Computed values

- Si<sub>3</sub>H<sub>8</sub>* → SiH<sub>3</sub>SiH<sub>2</sub>SiH<sub>2</sub>* + H* on C49 TiSi<sub>2</sub>(021) (Si-terminated, a < c < b setting): optB88-vdW//rev-vdW-DF2 (remark: not checked against measurements; an adsorbate has partly split) reaction energy (each species adsorbed separately) -0.84 eV
- gas-phase dissociative electron attachment e⁻ + Mo(NtBu)2Cl2 → Mo(NtBu)Cl2⁻ + NtBu: r²SCAN-D4//ωB97X-D3(BJ) (remark: not checked against measurements; a ground state's spin is unsure) thermochemical threshold energy at 0 K 3.11 eV
- an adlayer of atomic N on Co/Si-terminated CoSi2(110), 1.21 nm² cell: rev-vdW-DF2 (remark: not checked against measurements; the surface itself rearranges) mean formation energy per adsorbate (4.9 per nm², against N2(g)) -0.54 eV, mean formation energy per adsorbate (15.7 per nm², against N2(g)) -0.48 eV
- the gas-phase reaction P(OtBu)3 → P(OH)(OtBu)2 + Me2C=CH2: CCSD(T)//PBE0-D3(BJ) (remark: not checked against measurements) activation enthalpy at 298 K (one step) 219.9 kJ/mol